| formula | symmetry | case | functional | remark | result |
|---|---|---|---|---|---|
| AlBGa2Sb4 | P3m1 | - | vdW-DF3-opt1 | - | calculated E_gap 0.00 eV |
| GdSSn | P4/nmm | - | hybrid DFT (HSE06) | - | density of states within about 0.2 eV of the Fermi energy 0.332 states/eV per atom; spin polarization near the Fermi level -3.35 %; highest spin moment of any atom 7.030 Bohr magnetons |
| HfTi2SiC4 | P3m1 | - | DFT (r2SCAN) | - | unit-cell edge length a 3.369 Å; c-axis lattice parameter 10.61 Å; ρ_calc 5.579 g/cm³; average nearest-neighbour interatomic distance 1.987 Å |
| C4Si3Ti | P3m1 | ε_[0001] = +0.8%, uniaxial | GFN1-xTB (tight binding) | - | volume per atom 11.4 Å³ per atom |
| Ca4CdS6Sr | C2/m | - | AM05 | - | directionally averaged hole effective mass (harmonic mean) 0.561 m_0 |
| ordered Ba0.8Ca0.2Te | I4/mmm | (110)-plane biaxial strain: +1.6% | DFT (r2SCAN) | - | E_strained − E_unstrained 5.163 meV per atom; mean in-plane stress σ∥ (positive = tensile) 1.178 GPa |
| N4Ti4Zr | I4/m | (001)-plane biaxial strain: -1.5% | hybrid DFT (HSE06) | - | volume per atom 10.7 Å³ per atom |
| NbSnZn6 | P4/mmm | lattice parameters set to NbPd6Sn values | r2SCAN+SOC | - | density of states within about 0.2 eV of the Fermi energy 0.344 states/eV per atom |
| Ti3TaN | Pm-3m | - | N12 | - | formation energy per atom -0.68 eV/atom |
| SrGeSb2O8 | C2/m | - | DFT (r2SCAN) | - | electron effective mass m* 0.39 m_0 |
| AuCuZr | I4mm | - | DFT (LDA) | - | volume per atom 16.3 Å³ per atom |
| SrRh2GeP | I4mm | - | BEEF-vdW | doubtful: it relaxed to a cell whose proportions differ from the given one's by over 8% | formation energy per atom -0.85 eV/atom |
| Ge3HfO12Sr4 | P-1 | - | WC | - | calculated Eg (direct) 2.077 eV |
| CoO6PbRu | P312 | 4 GPa | v2-sregTM | - | magnetic moment per atom 0.30 Bohr magnetons per atom |
| ordered Mg0.5Cd0.5SnPAs | P1 | ε_[100] = -1.5%, uniaxial | PET-OMat-S (machine-learned potential) | - | lowest zone-center optical phonon frequency (negative if imaginary) 56.94 cm-1 |
| AgBr6Fr2Lu | Fm-3m | ε_[110] = +0.75%, uniaxial | DFT-PBEsol | without LO-TO splitting | highest-frequency Γ mode without LO–TO splitting 184 cm-1 |